Computed values

N3 Na1 Si2 (Cmc2$_{1}$)
functional: DD-RSH-CAM
calculated excess of the least direct gap over the band gap by DD-RSH-CAM: 0.08 eV

N3 Ta1 Zn2 (Cmc2$_{1}$)
functional: DD-RSH-CAM with spin-orbit coupling
calculated excess of the least direct gap over the band gap by DD-RSH-CAM: 0.04 eV